Computed values

monoclinic RuV2NbO8 (ruthenium vanadium niobium oxide) (space group Cm, monoclinic), +0.75% strain applied along the [001] axis
functional: PBEsol
average volume per atom: 12.0 A^3/atom